Computed values

According to DFT-PBEsol, monoclinic cobalt monogermanide (100) (5.7 Å thin film) has a work function of 4.5 eV. According to DFT-r2SCAN, an aluminum-for-tin substitution in vacancy-ordered double perovskite cesium hexachlorostannate (1 out of 4) (remark: doubtful: it includes the strain energy of another functional's geometry) has a substitutional energy of -0.1 eV. According to r²SCAN+rVV10, CNTi2 (10-10) (R-3m, rhombohedral) (3.5 Å thin film) has an electronic density of states near the Fermi level (within about 0.2 eV) of 0.339 states/eV per atom. At the PBE+D3(BJ) level, an arsenic-for-sulfur substitution (site 4 of 4) in Mo3S8Ta (P-6m2, hexagonal) (1 out of 24) shows an electronic density of states near the Fermi level (within about 0.4 eV) of 0.267 states/eV per atom. At the DFT-PBE level, GaPt2Sb (100) (Pmn21, orthorhombic) (5.7 Å thin film) shows a work function of 4.8 eV. At the DFT-PBE level, a neutral Zr vacancy (site 2 of 2) in Zr3Ag (Pm-3m) (32-atom cell) shows an electronic density of states near the Fermi level (within about 0.4 eV) of 1.287 states/eV per atom. At the DFT-PBE level, an aluminum-for-gallium substitution in A15 vanadium-gallium (Pm-3n, cubic) (1 out of 8) shows a maximum local spin moment of 0.204 μB. At the DFT (LDA) level, a zinc-for-gallium substitution (site 1 of 4) in ordered GaSe0.75S0.25 (P3m1, trigonal) (1 out of 16) (remark: doubtful: it includes the strain energy of another functional's geometry) shows a substitutional energy of 0.7 eV.